Calculated properties

Within PBE, CeRh6Sb (space group Fm-3m) is found to have a density of 11.39 g/cm³, an energy above competing phases of 6 meV/atom, a cohesive energy of 5.60 eV/atom and a states at Fermi level of 0.62 per eV per atom.
Within G0W0 from r2SCAN, Cs2Pt3S4 (space group Fmmm) (start: r²SCAN) is found to have a least direct gap by G0W0 from r2SCAN of 2.90 eV and an excess of the least direct gap over the band gap by G0W0 from r2SCAN of 0.12 eV.